First-principles data

When an F atom (in F3S, which has no bond to the surface; bonded to S; F-S 1.53 Å) of reacted SF6 (split into F3S (with no bond to the surface) and 3 × F (on Ga)) on clean (110)-oriented GaAs surface (adsorbate coverage of 0.74 per nm²) is calculated with r2SCAN+rVV10 (remark: other products may be lower), the perpendicular height above the outermost heavy atom of the adsorbate-free substrate is 2.8 Å.
We ran r²SCAN on an O atom (bonded to 2 Ga; to 3 Ga without the defect; 1.68 Å from the defect) at an O vacancy with two H 4.2 and 7.2 Å away (charge +2; as one H on metal and a hydroxyl; the missing O was bonded to 3 Ga; the metals nearest to the vacant site are Ga at 1.9 Å, Ga at 2.2 Å, Ga at 2.3 Å, Ga at 3.0 Å and Ga at 3.0 Å) in amorphous In-Ga mixed oxide with a molar In-to-Ga ratio of 1:5 (remark: such values missed their lab check; a learned potential made the glass) and found that its ¹⁷O C_Q is 5.92 MHz and its η_Q is 0.84.
When an O atom (of a hydroxyl; neighbours Ga at 1.96 Å (which has 5 O), Ga at 2.05 Å (6 O), Ga at 2.14 Å (5 O); H at 0.992 Å; 0.99 Å from the defect) at interstitial H (charge +1; as a hydroxyl; nearest metals Ga at 2.4 Å, Ga at 2.4 Å, Ga at 2.5 Å, Ga at 2.5 Å and Ga at 2.6 Å) in amorphous Ga2O3 is calculated with r2SCAN with half a core hole (remark: such values missed their lab check; a learned potential made the glass), the defect-induced shift of the same atom's O K-edge onset is 1.87 eV and the centre-of-gravity shift of the O K-edge absorption spectrum with respect to the same atom in the defect-free cell is 1.01 eV.
When Mg on In's site next to Mg on In's site in bixbyite In2O3 (Ia-3) (charge -1, spin 1/2, on the In site with 6 O at a mean 2.18 Å and the In site with 6 O at a mean 2.19 Å, about C1 symmetry, nucleus: O with 3 In at 2.14 to 2.20 Å and 1 Mg at 2.18 Å, 2.8 Å from the atom with the most spin) is calculated with r2SCAN on HSE06 geometries (remark: this charge is never the stable one), the C_Q(¹⁷O) is 3.62 MHz and the integrated spin magnetization in the atom's Voronoi volume is 0.044 electrons.
When an O vacancy near the interface of amorphous Al2O3 on ZnO(11-20) (0.8 Å into the amorphous Al2O3 from interface 2, at a site bonded to 2 Al + 1 Zn) is calculated with r²SCAN (remark: one site in one model; one charge is only metastable; includes a wider rearrangement of the stack; not converged with the cell's size; a lower structure may be missing; the same calculation in HSE06 missed its lab check), the energy of the +2/+1 transition level relative to the valence-band edge of ZnO is 2.63 eV and the energy of the +2/0 transition level relative to the valence-band edge of ZnO is 2.00 eV.
We ran HSE06 on r2SCAN geometries on an O atom (bonded to 3 In and 1 Zn; 2.76 Å from the defect) at an O vacancy (charge +2; the missing O was bonded to 3 In; nearest metals In at 2.2 Å, In at 2.4 Å, In at 2.7 Å, Zn at 2.9 Å and In at 3.4 Å) in amorphous In-Zn mixed oxide with a molar In-to-Zn ratio of 5:1 (remark: such values missed their lab check; a learned potential made the glass) and found that its ¹⁷O C_Q is 2.97 MHz.
When the band of the umbrella of CH3 bonded to Ru (one mode per cell) at the reacting site after the step Pt(MeCp)Me3 → Pt(MeCp)Me2* + Me* on Ru(0001) surface with a (2×2) overlayer of O in hcp hollows at 0.25 ML coverage (slab model with a cell area of 1.0 nm²) is calculated with rev-vdW-DF2 (remark: not checked against measurements; the product may have lower forms), the infrared intensity per cell for polarization perpendicular to the surface is 0.4 km/mol.
When a La-on-Ir substitution in orthorhombic IrSi (Pnma, no. 62) (chemical potentials bounded by the elemental phases or spontaneous vacancy formation, competing compounds not considered) is calculated with r²SCAN (remark: not checked against measurements), the La impurity formation energy in the Ir-rich limit, referenced to bulk La is 2.84 eV and the La impurity formation energy in the Si-rich limit, referenced to bulk La is 1.38 eV.
When the reaction MoO2Cl2(g) + 9 SiH2I2(g) → MoSi2(s) + 2 SiI3OH(g) + 4 SiHI3(g) + SiCl2(g) + 6 H2(g) is calculated with ωB97M(2) with measured sublimation enthalpies and rev-vdW-DF2's formation energy of the solid (remark: the same calculation in ωB97M-V missed its lab check), the ΔH_rxn(298 K) is -3.79 eV.
When a Si atom (bonded to 1 O at 1.62 Å and 3 Si at 2.33 to 2.35 Å; bonded to the added O; 2.8 Å into the Si from the Si/SiO2 interface at the channel's upper face) at interstitial O (charge 0; 3.5 Å into the Si from the Si/SiO2 interface at the channel's upper face) in a stack of HfO2/SiO2 on Si(001) is calculated with PBEsol ΔSCF on HSE06 geometries (remark: atoms' shifts narrowly missed their lab check; one small model of the interface; the frozen core made Si's shifts 12% too large in test molecules), the Si 2p binding energy shift with respect to the average in the interior of defect-free silicon is 0.71 eV, the initial-state contribution to the Si 2p core-level shift relative to the mean line position inside the defect-free Si is 0.36 eV and the final-state component of the Si 2p CLS (vs. defect-free Si interior average) is 0.35 eV.
When a subsurface O interstitial in CoSi(100) (Co/Si termination) (least tightly bound of 4 adsorbed O per cell (5.1 per nm²), incorporated at its most favorable site 2.15 to 4.3 Å into the slab, with the others kept on the surface) is calculated with RPBE on rescaled rev-vdW-DF2 geometries (remark: the same calculation in rev-vdW-DF2 missed its lab check on pure metals), the energy relative to adsorbed O is 3.02 eV.
We ran r2SCAN+rVV10 on an adsorbed Mg monomer at a type-B step (triangular microfacet) on Ir(111) (remark: this method missed its lab check on metal adatoms; the program warned about an electronic state) and found that its atomic adsorption energy at the ascending step edge, relative to the free atom (negative if bound) is -3.738 eV.
When diffusion of the pair of substitutional Ag and a vacancy on Ni sites along the Σ3 (111)[1-10] symmetric tilt grain boundary in CsCl-type NiAl is calculated with RPBE (remark: not checked against measurements), the segregation energy of the defect from the NiAl lattice interior (negative = trapped at the boundary) is -0.86 eV.
We ran r²SCAN on Cu on Si's site in zinc-blende SiGe (F-43m) (an ordered alloy, net spin 1 μB at charge -2 and 0 μB at charge -3) (remark: one charge would lose its carrier to a band; this method missed its lab check) and found that its transition level ε(−2/−3) measured from the VBM is 0.87 eV and its transition level ε(−2/−3) measured down from the CBM is -0.09 eV.
We ran r²SCAN on B on Ga's site next to Mn on Ga's site in wurtzite GaN (P63mc) (charge +2, Cs symmetry, local vibrational mode: the 5th highest of 8 found about its light atoms, mostly of atoms other than the defect's B, in a phonon gap) (remark: its lab check passed, but had no case like this) and found that its harmonic wavenumber shift Δν for ¹⁵N-for-¹⁴N substitution at one nitrogen atom 1.53 Å from the defect's boron is -8.1 1/cm.
We ran HSE on F on O's site next to S on O's site in α-quartz SiO2 (P3221) (net spin 1 μB at charge 0 and 0 μB at charge -1, in a metastable form at charge 0) (remark: it has rearranged away from the named sites; one charge is never the lowest (negative U); one vibration describes it poorly; such values missed their lab check) and found that its Huang–Rhys factor in charge state 0, starting from the geometry of charge state -1 is 77, its ħΩ (charge 0, 0/-1 configuration coordinate) is 20 meV, its Huang–Rhys factor in charge state -1, starting from the geometry of charge state 0 is 99, its ħΩ (charge -1, 0/-1 configuration coordinate) is 31 meV and its spectral width of the emission at T = 0 K (h⁺ capture, initial q = -1) is 0.51 eV.
We ran RPBE//rev-vdW-DF2 on surface reaction SiH3N(CH3)2* → N(CH3)2* + SiH3* over Si-terminated C54-phase TiSi2(111) pre-covered by 8.8 adsorbed CH3 per square nanometre (periodic surface cell of 1.36 square nanometres) (remark: the barrier may be far too high, as the path may not begin at the reactant's lowest pose; the surface itself rearranges; the layer rearranges into a higher form than its reference, and a lower one may exist; may include a further rebuilding of the surface; the barrier may be far too high, as the top wasn't joined to the reactant; no saddle, as the path falls straight to the products) and found that its energy of the highest point on the proposed path relative to the gas-phase reactant is 3.94 eV.
We ran r²SCAN on Ag (Fm-3m) (in shear on (111) along [-1-12], other stresses relaxed) (remark: this method missed its lab check; in r2SCAN an instability sets in before the peak) and found that its ideal shear strength τ_max (first peak of true stress vs. strain) is 4.59 GPa and its theoretical strength as a fraction of the shear modulus (τ_th/μ) is 0.251.
When one impact of a neutral 50 eV Ar atom on Si(111):H (one H per top Si atom) after exchange of 5.2 H per nm² for Cl (normal-incidence trajectory, lateral offset 1.16 Å from Cl (2.0 Å above top) and 1.16 Å from Si (0.1 Å below top), T = 0 K, evaluated when the force on the projectile is greatest) is calculated with r2SCAN molecular dynamics (remark: the slab is thin for this impact; one trajectory, not a mean), the depth of the projectile relative to the highest host atom (positive below, negative above) is -2.78 Å.
When the band of the C-H stretch of CH bonded to two C and Mo (one mode per cell) at the reacting site before the step C5H5* → C5H4* + H* (earlier: Cp is adsorbed alone) on clean Mo(110) surface (slab model with a cell area of 1.1 nm²) is calculated with GGA-PBEsol (remark: not checked against measurements), the infrared intensity per cell for polarization perpendicular to the surface is 0.0 km/mol.
When V_O near the m-HfO2(001)/a-SiO2 interface (1.5 Å from interface 1 in m-HfO2) is calculated with HISS (remark: one site in one model; a metastable level in HSE06; the defect moves or rebonds away from this site; its rebonding leaves an atom further out short of a bond; the same calculation in HSE06 missed its lab check), the (+1/0) charge transition level above the VBM of monoclinic HfO2 is 4.55 eV and the (0/-1) charge transition level above the VBM of monoclinic HfO2 is 6.40 eV.
We ran r²SCAN on a B-on-Si substitution neighboring a C-on-Si substitution in β-Si3N4 (P63/m, no. 176) (net magnetization 2 μB (q = +1), 1 μB (q = 0), metastable geometry for q = +1) (remark: one charge would lose its carrier to a band; from an extrapolated curve; such values missed their lab check) and found that its structural relaxation energy of the q = +1 state from the atomic positions of the q = 0 state is 0.59 eV and its Huang–Rhys factor in charge state +1, starting from the geometry of charge state 0 is 10.
We ran binary-encounter-Bethe (BEB) theory on G0W0 levels//ωB97X-D3(BJ) on gaseous TMDSO (name: 1,1,3,3-tetramethyldisiloxane) (remark: not checked against measurements) and found that its total electron-impact ionization cross section at 12 eV is 0.401 Å², its total electron-impact ionization cross section at 15 eV is 2.33 Å², its total electron-impact ionization cross section at 20 eV is 7.52 Å², its total electron-impact ionization cross section at 30 eV is 14.8 Å², its total electron-impact ionization cross section at 50 eV is 20.4 Å² and its total electron-impact ionization cross section at 70 eV is 21.4 Å².
We ran rev-vdW-DF2 on a single B-for-Ti substitution 5.1 Å under the mixed Si–Ti termination of TiSi(210) (cell axes ordered b < c < a, B displaced from the lattice site after relaxation) and found that its height of the boron atom over the uppermost atoms of the pristine surface is -4.24 Å, its distance of B from the ideal lattice position is 1.71 Å, its minimum B–Si interatomic distance is 2.07 Å, its minimum B–Ti interatomic distance is 2.23 Å, its Bader effective charge of B is -1.42 e and its greatest distance moved by a host atom is 0.28 Å.
When an ordered monolayer of the amine C6H7N (R-NH2 → RNH2*, R = phenyl) on bare Cu(110) surface (molecules packed at 3.19 per nm², 2 to a cell) is calculated with rev-vdW-DF2 (remark: this kind of calculation missed its lab check; such tilts were far too large), the average tail tilt angle from the surface normal is 53 °.
We ran r²SCAN on Si_i migration in hexagonal Hf (P63/mmc, no. 194) (remark: not checked against measurements) and found that its formation energy of the highest transition state for Si migration, referenced to bulk Si is 1.81 eV.
We ran DFT-LDA on the polar Pca2₁ phase of HfO2 with 6.25 cat.% Sc and 6.25 cat.% V (cell and ions relaxed to zero stress, single Hf28Sc2V2O64 SQS cell) (remark: not checked against measurements) and found that its ⟨ε_∞⟩ is 5.56.
When a Zr-on-Al substitution neighboring an Al-site vacancy in AlN (charge +1, spin 3/2, about Cs symmetry, nucleus: N with 3 Al at 1.87 to 1.89 Å, with the most spin, mean of 2 alike) is calculated with HSE (remark: the ground state is unsure), the p-projected spin magnetization within the atom's PAW sphere is 0.522 electrons.
When a Nb-on-Hf substitution neighboring a Sn-on-Hf substitution in baddeleyite-type HfO2 (charge -2, spin 1/2, about C1 symmetry, nucleus: Nb with 7 O at 1.95 to 2.28 Å, part of the defect and with the most spin) is calculated with r2SCAN on HSE06 geometries (remark: transition-metal guests' couplings missed their lab check; the orbital term is left out, and may be large; in a test radical the isotropic part was over 25% off the all-electron value), the anisotropic hyperfine constant b of ⁹³Nb (A∥ = a + 2b) is -89.4 MHz.
When one excess Ni atom in hydrogenated a-SiCN at 21 at.% H (net charge +2, Fermi energy at midgap, cell average over ground-state sites) is calculated with HSE06 on r2SCAN geometries (remark: not checked against measurements; the glass is a bond-switching model; the guest binds to a flaw of the glass in some cells; the glass settled further in some cells), the insertion energy relative to an isolated Ni atom is -1.74 eV.
We ran HSE06-D3(BJ)//r2SCAN+rVV10 on the reaction In(CH3)3(g) + NH2* → NH(In(CH3)2)* + CH4(g) (exchange with a surface group; the two bonds swap partners) at a surface In atom on InN (10-10) surface, otherwise clean (neighbouring N site occupied by H, cell area 1.61 nm²) (remark: not checked against measurements; other bonds change too; the surface rearranged as it relaxed) and found that its activation energy relative to the initial point of the path is 1.78 eV, its E_TS − E(separated reactants) is -0.70 eV and its reverse barrier height with respect to the products in their adsorbed state is 1.50 eV.
We ran r2SCAN+rVV10 on a tetragonal P4mm PbZr0.5Ti0.5O3(001) ferroelectric capacitor with Rh(001) electrodes under short-circuit boundary conditions (16 cation planes thick, ending in (Zr,Ti)O2 below and PbO above, ordered alloy, fcc Rh strained to fit the film, single domain, polarized away from the top interface, planes counted from the interface that the polarization points away from) (remark: not checked against measurements; the electrode is strained by up to 6.0%; an interface reacted) and found that its PDOS of cation plane 13 at the Fermi level is 0.00042 per eV per cation, its PDOS of cation plane 14 at the Fermi level is 0.0046 per eV per cation, its PDOS of cation plane 15 at the Fermi level is 0.016 per eV per cation and its PDOS of cation plane 16 at the Fermi level is 0.14 per eV per cation.